Formula; Symmetry; System; Functional; Remark; Result
monoclinic hafnium oxide; No. 14; C_O-Ta_Hf associate, charge +3, on the O site with 3 Hf at 2.04 to 2.14 Å, atom: C with 2 O at 1.52 Å, 1 Ta at 2.03 Å and 2 Hf at 2.37 to 2.80 Å, part of the defect; r²SCAN ΔSCF; such values missed their lab check; "C 1s core-level shift with respect to the carbon interstitial in the +4 charge state -5.73 eV; C 1s BE shift due to initial-state effects, relative to the C_i defect at q = +4 -4.86 eV; C 1s XPS shift due to final-state effects (referenced to interstitial carbon in the +4 charge state) -0.87 eV"
amorphous Al2O3 with 7.2×10¹⁴ F atoms/cm²; -; ligand transfer F* + Ga(NMe2)3 → NMe2* + GaF(NMe2)2, which hands NMe2 to a top Al atom (originally bonded to 2 O and 2 F), 1.11 nm² cell; r²SCAN+rVV10; "this method missed its lab check on barriers; a higher saddle may lie on the way; one patch of a glass that a learned potential made; the surface is metastable, as it has a lower form"; "activation barrier relative to the adsorbed state 1.09 eV; relative energy of the transition state, with the separated reactants as zero -1.08 eV; reverse barrier from the adsorbed products 0.17 eV; overall barrier including desorption (largest rise from any state to a later one) 2.44 eV"
CO2 on an otherwise clean Ti(0001) surface; -; coverage 0.84 per nm², intact; rev-vdW-DF2; "the same calculation in r2SCAN+rVV10 missed its lab check; the program warned about an electronic state"; binding energy to the surface (negative if bound) -3.73 eV
GaN (gallium nitride); -; Ca_Ga-Cd_Ga associate, charge -1, spin 1/2, about Cs symmetry, nucleus: N with 3 Ga at 1.90 to 1.91 Å and 1 Cd at 2.16 Å, 3.34 Å from the atom with the most spin, mean of 2 alike; r²SCAN on HSE06 geometries; -; "¹⁴N NQCC -0.67 MHz; spin density integrated over the atom's Voronoi cell 0.050 electrons"
GaP (gallium phosphide); -; Ti_Ga defect, charge -1, spin 1, about Td symmetry, nucleus: Ti with 4 P at 2.45 Å, part of the defect and with the most spin; HSE06; "transition-metal guests' couplings missed their lab check; much of the isotropic part may be the PAW potential's error; the orbital term is left out, and may be large"; ⁴⁷Ti isotropic hyperfine coupling constant 22.6 MHz
bilayer of GaSe-type Ga2SSe (S-Ga-Ga-Se from the bottom) on GaS sliding from AbbA BaaB to AbbA CbbC stacking; -; sites lettered from the bottom, anions in capitals, strained to a common lattice; rev-vdW-DF2; not checked against measurements; "lattice parameter 3.645 Å; change in electrostatic potential difference across the slab (vacuum above minus vacuum below) -1.7 mV; 2D switchable OOP polarization (half the absolute change in dipole moment per area) 0.008 pC/m"
the reaction Al(CH3CH(CH2)CH3)2(Me-amd)* → Al(CH3CH(CH2)CH3)2* + Me-amd* on Al/Cu-terminated θ-CuAl2(101); -; Me-amd: N,N'-dimethylacetamidinate; harmonic transition-state theory on optB88-vdW//rev-vdW-DF2; the same calculation in rev-vdW-DF2 missed its lab check on barriers; "log10(kf/s⁻¹) at 200 °C 10.9; log10(kf/s⁻¹) at 300 °C 11.4; log10(kf/s⁻¹) at 400 °C 11.7; log10 kb (s⁻¹ per site, unit coverages) at 300 °C 10.9; log₁₀ of the surface reaction probability per collision from the gas phase at 300 °C 0.0"
the reaction Rh(MeCp)(chd)* → Rh(cyclo[CH2CHCHCHCHCH])(MeCp)* + H* on Rh(211) precovered with 11.2 H per nm²; -; 1.78 nm² cell, chd: 1,3-cyclohexadiene; RPBE//rev-vdW-DF2; "the barrier may be too low, as DFT didn't follow the whole path; DFT didn't follow the whole path; the clean surface's value is doubtful; it binds differently on the clean surface"; ΔΔE_TS (covered − clean, each vs. gas phase) 1.41 eV
W migration in bulk Ir; -; -; PBEsol; the same calculation in r2SCAN missed its lab check; overall diffusion activation energy (migration plus any defect formation) 5.16 eV
glassy Ga2O3; -; "Ga atom (bonded to 4 O; 3.40 Å from the defect) at interstitial H (charge -1; as a hydroxyl; nearest metals Ga at 2.4 Å, Ga at 2.5 Å, Ga at 2.8 Å, Ga at 3.0 Å and Ga at 3.0 Å)"; LAK on r²SCAN geometries; "such values missed their lab check; a learned potential made the glass; metals trap two of the electrons; includes a lasting rearrangement of the glass"; ⁷¹Ga quadrupole coupling C_Q (eQV_zz/h) -20.1 MHz
alpha-quartz SiO2; P3221; C on Si's site next to Ge on Si's site, net spin 1 μB at charge -1 and 0 μB at charge -2; HSE06; "one charge is never the lowest (negative U); the same atoms are lower as another defect"; "mass-weighted atomic displacement between the relaxed -1 and -2 charge states 4.34 amu^½ Å; largest atomic displacement between the -1 and -2 charge states 0.38 Å"
BeSe (beryllium selenide); No. 216; (111) surface plane, 20.9 Å slab, with a stepped cut in a cell of 7.31 × 7.31 Å at 60°, on one of the slab's two faces, for the Be atom 1.04 Å below the outermost atom; r2SCAN; may depend on the slab's thickness; "QTAIM atomic charge 1.63 e; d_min(Be-Se) 2.183 Å"
gas-phase silylation reaction VCl4 + SiH4 → V(SiH3)Cl3 + HCl; -; -; transition-state theory with Eckart tunneling on PW6B95-D3(BJ)//ωB97X-D3(BJ); not checked against measurements; "log₁₀[k∞(100 °C)/(cm³ molec⁻¹ s⁻¹)] -33.9; log₁₀[k∞(200 °C)/(cm³ molec⁻¹ s⁻¹)] -29.3; log₁₀[k∞(300 °C)/(cm³ molec⁻¹ s⁻¹)] -26.2; log₁₀[k∞(400 °C)/(cm³ molec⁻¹ s⁻¹)] -24.1"
Mo–O bond scission in MoO2(OH)-OMoO2OH, a molecular model of MoO3, via acidic hydrolysis with H3O⁺ in water; -; 3 further explicit waters, etchant at 1 mol/L, hydrolysis; ωB97M-V/SMD//B3LYP-D4; "this method missed its lab check; includes the metal's uptake of water; the metal may hold too few waters; forms with a further bridge, which can be much lower, were left out"; "G_rel of the reactant complex (RC) at 25 °C, with the infinitely separated reactants set to zero 16.8 kJ/mol; free energy barrier to Mo–O bond breaking measured from the isolated reactants at 25 °C 48.1 kJ/mol; relative Gibbs energy of the post-reaction complex (25 °C, separated reactants as zero) 42.2 kJ/mol"
B- and P-doped silica glass with B:P:Si = 3:2:14 (simulated as Si28B6P4O75); -; reaction B-O + CH3OH → B-OCH3 + H-O of one molecule with one B-O bond, at one 1.35 Å bond picked for a low product, with the attacked B bonded to 3 O, and the leaving O to 1 B and 1 Si at an angle of 155° to the bond, with the molecule beside it, before it reacts; r²SCAN+rVV10; the glass is a bond-switching model; "net charge on the attacked B by Bader partitioning 2.46 e; QTAIM charge of the leaving O atom -1.63 e; Bader charge q of the O from the incoming molecule -1.32 e; Bader charge on the transferred H atom 0.69 e"
monoclinic zirconia; No. 14; Ge_Zr-N_O associate, charge +1, at a 3-fold site of O, C1 symmetry, local vibrational mode: the only one, mainly a stretch of O-N; r2SCAN; its lab check passed, but had no case like this; "isotopic shift in harmonic frequency on replacing the defect's ¹⁴N with ¹⁵N -14.8 cm^-1; Δω_harm (¹⁶O → ¹⁸O at an O site 1.49 Å from the defect N) -20.2 cm^-1"
Ni at the symmetric Σ11 (332)[1-10] tilt GB in face-centered cubic Cu; -; substituting for Cu, 0.83 solute atoms per nm²; LAK + Landauer transport; "the same calculation in r2SCAN missed its lab check on pure metals' clean boundaries; the solute hardly binds there; the solute's site lies off the boundary plane; may not be converged"; "RA_doped − RA_clean 0.013 fΩ m²; resistance-area product 0.200 fΩ m²; mean electron reflectance 18.3 %; G/A (Landauer) 0.9160 ×10¹⁵ S/m²"
amorphous In-Ga-Zn oxide (In:Ga:Zn = 2:3:1); -; "Ga atom (with a share of the trapped electrons; neighbours O at 1.85, 1.95 and 2.01 Å; nearest metal In at 2.55 Å; 2.34 Å from the defect) at an O vacancy holding one H (charge -1; as H on metal; the missing O was bonded to 2 In, 1 Ga and 1 Zn; nearest metals In at 1.7 Å, Zn at 2.2 Å, Ga at 2.3 Å, In at 3.1 Å and Ga at 3.4 Å)"; r2SCAN; "a learned potential made the glass; it may ionize in a larger cell; metals trap two of the electrons, and in HSE06 such forms are almost never as stable as charge +1"; Δns in the atomic sphere relative to the same atom without the defect 0.13
a-GaZnO (Ga:Zn = 1:1); -; Zn atom (bonded to 4 O at 1.87 to 1.98 Å), defect-free, quenched sample 5; r²SCAN with semicore states; "such values missed their lab check; a learned potential made the glass"; ⁶⁷Zn quadrupolar coupling constant C_Q 26.4 MHz
a-GaZnO (Ga:Zn = 1:2); -; "O atom (bonded to 1 Ga and 3 Zn; 3.99 Å from the defect) (the higher in shift of 2 such) at an O vacancy (charge +2; the missing O was bonded to 2 Ga and 1 Zn; nearest metals Zn at 2.8 Å, Ga at 2.9 Å, Ga at 3.0 Å, Zn at 3.0 Å and Ga at 3.3 Å)"; r2SCAN; "not checked against measurements; a learned potential made the glass; includes a lasting rearrangement of the glass; without the cell's charged background, about 0.2 eV higher per unit of positive charge; with the core hole its sign may differ"; "initial-state O 1s core-level shift (CLS) from the mean O binding energy in the defect-free film 0.63 eV; initial-state O 1s core-level binding energy shift relative to the same atom in the defect-free structure 0.27 eV"
lone Ir adatom on stepped Au(111) at the B step (triangular microfacet); -; -; transition-state theory on PBEsol with r²SCAN+rVV10's prefactor; "the same calculation in r2SCAN+rVV10 missed its lab check on barriers; the adatom is metastable, as it's lower once it enters or rearranges the surface; functionals disagree on its spin; the prefactor is assumed, and may be tenfold off; only a scale, as the barrier is under 3 kT"; "exchange rate per path for step descent at 25 °C 2.8e+11 s⁻¹; exchange rate per path for step descent at 100 °C 4.1e+11 s⁻¹; exchange rate per path for step descent at 250 °C 6.6e+11 s⁻¹; exchange rate per path for step descent at 400 °C 8.5e+11 s⁻¹"
WS2 (tungsten disulfide); No. 194; (0001) surface plane, 2H polytype, 25.0 Å slab, relaxed in the 1×1 cell, cut between atomic planes 3.12 Å apart, with S outermost on both sides; r²SCAN+rVV10; may be a surface state; E_vac − E_HOMO 5.36 eV
a-InZnO (In:Zn = 1:2); -; "Zn atom (bonded to 4 O; 3.54 Å from the defect) at an O vacancy holding two H (charge +2; as one H on metal and a hydroxyl; the missing O was bonded to 1 In and 3 Zn; nearest metals Zn at 1.7 Å, In at 1.9 Å, Zn at 2.2 Å, Zn at 2.7 Å and In at 3.3 Å)"; LAK on r²SCAN geometries; "such values missed their lab check; a learned potential made the glass"; ⁶⁷Zn quadrupolar coupling constant C_Q -18.0 MHz
gas-phase oxidative addition Rh(EtCp) + CH4 → RhH(EtCp)(CH3); -; -; r²SCAN-D4//ωB97X-D3(BJ); the same calculation in ωB97M-V missed its lab check on transition metals' reaction enthalpies; ΔrH(298 K) -100.8 kJ/mol
pristine Co(0001); -; "surface Co atom (bonded to 9 Co, and to C and O of the adsorbate; 0.1 Å above the adsorbate-free surface's top heavy atom) beside intact adsorbed butanal, coverage 1.19 per nm²"; r²SCAN ΔSCF on r²SCAN+rVV10 geometries; "its lab check passed, but had no case like this; its calibration, in a metal, may not carry over; about the mean of a spin-split line"; Co 2p3/2 BE (vs. EF, one-point calibration to experiment) 778.42 eV
wurtzite ZnO(0001) thin-film capacitor with its top and bottom W(110) electrodes shorted together; -; 8 cation planes thick, bcc W strained to fit the film, single domain; r²SCAN+rVV10; "not checked against measurements; an interface reacted; a band edge is near the Fermi level in r2SCAN+rVV10, so carriers may spill into the film"; bulk-normalized out-of-plane polarization at the film's midplane 101 %
fluorine-on-oxygen substitutional defect in amorphous indium-gallium-zinc oxide (In:Ga:Zn molar ratio of 3:2:1); -; at an O site originally bonded to Ga at 1.88 Å, Zn at 2.15 Å, In at 2.17 Å, Ga at 2.25 Å; r2SCAN; "a learned potential made the glass; not checked against measurements; one site in one model"; Fermi level, counted upwards from the conduction band minimum, at which the ion takes two electrons and parts into a neutral O vacancy and a distant ion (charge +1) 0.56 eV
amorphous In-Ga-Zn oxide (In:Ga:Zn = 1:2:1); -; "Ga atom (bonded to 4 O; 3.49 Å from the defect) at an O vacancy holding two H (charge +2; as one H on metal and a hydroxyl; the missing O was bonded to 2 In, 1 Ga and 1 Zn; nearest metals Zn at 2.0 Å, In at 2.2 Å, In at 2.3 Å, Ga at 2.5 Å and In at 3.4 Å)"; LAK on r²SCAN geometries; "such values missed their lab check; a learned potential made the glass"; ⁷¹Ga quadrupole coupling C_Q (eQV_zz/h) 5.8 MHz
SnF4 (001); -; reaction Sn* + 4 F* + Htfac(g) → Sn vacancy + SnF3(tfac)(g) + HF(g) (tfac = trifluoroacetylacetonate) at a top Sn atom (originally bonded to 6 F), 1.65 nm² cell; r²SCAN+rVV10; this method missed its lab check on which materials etch; energy of the overall reaction per atom removed 4.23 eV
the aqueous reaction HF + Si(OH)3(Si(OH)3) → SiH(OH)3 + SiF(OH)3; -; undissociated molecules at 1 mol/L in pure water, no explicit solvent; LC-ωPBE-D3(BJ)/SMD//B3LYP-D4; "checked against only a few measurements; the continuum hydrates HF too weakly"; G(products) − G(reactants) at 25 °C -162.0 kJ/mol
transition state for diffusion of F into the Si-terminated hexagonal MoSi2(10-11) surface; -; 1.4 F atoms/nm², between its most stable site up to 2.15 Å deep and that 2.15 to 4.3 Å deep; rev-vdW-DF2; the saddle leads to a state with a displaced host atom; "max. host atom displacement 1.23 Å; host-lattice strain energy 2.82 eV"
an As dangling bond (backed by two Ga and one As) near the interface of Al2O3 on As-terminated GaAs(001); -; 1.6 Å into the GaAs from interface 2, the lower As-terminated (001) face of GaAs against Al2O3, total charge 0, reaction: As• + NH3 → As-NH2 + H; HSE06; "one path at one site in one model; the released atom ends up bonded, not free; an end point may not be fully relaxed; more than one step, with one saddle converged; not checked against measurements"; back-reaction barrier, Eb,rev 1.10 eV